r²SCAN gives cadmium substituting for silicon in 4H-silicon carbide (lattice site of multiplicity 2 and Wyckoff letter b, bonded to 4 C, bond lengths averaging 1.89 Å) (remark: this charge state isn't settled) a shortest Cd–C bond length, q = +1 of 2.18 Å and an off-center displacement of Cd (charge state +1) of 0.01 Å.